{"formula": "elementary step cyclo[CCHCHCHCHCH]* + O* -> cyclo[CCCHCHCHCH]* + OH* on the Rh(100) surface", "xc": "harmonic transition-state theory on rev-vdW-DF2", "remark": "this method missed its lab check on barriers", "log10 of the forward rate constant in s⁻¹ at 200 °C, per site at unit coverages": 4.0, "log10 of the forward rate constant in s⁻¹ at 300 °C, per site at unit coverages": 5.5, "log10 of the forward rate constant in s⁻¹ at 400 °C, per site at unit coverages": 6.6, "log10 of the reverse reaction rate per site in s⁻¹ at unit coverages and 300 °C": 5.0}